DFT results

Calculations on CaMnIn5 [P4/mmm] with r²SCAN yield a DOS at the Fermi level of 0.41 per eV per atom. Calculations on AsCa3P [C2/c] with r2SCAN+rVV10 yield a hole effective mass along a direction 18° from [101] of 0.55 mₑ, a hole effective mass along a direction 18° from [10−1] of 1.5 mₑ and a hole effective mass along b of 2.0 mₑ. With r²SCAN, we obtain for Cu6TiZn5 [Cmmm] an optical absorption per unit volume of a small spherical particle in water between 400 and 700 nm of 13 μm²/μm³ and an optical absorption per unit volume of a small spherical particle in water between 700 and 1350 nm of 3.8 μm²/μm³. With r²SCAN, we obtain for EuF7RbZr [Cmcm] a width of the fully spin-polarized energy window below the VBM of 6.38 eV and a conduction band edge splitting ΔEc between spin channels of 0.10 eV.